{"compound": "Tl2CsScF6", "space_group": "I4/m", "system": "at 4 GPa", "method": "LAK", "computed bandgap energy [eV]": 4.29}
{"compound": "Co3NiSi8", "space_group": "C2/m", "system": "+0.5% biaxial strain in the (001) plane", "method": "GFN1-xTB (tight binding)", "V/N [Å³/atom]": 13.9}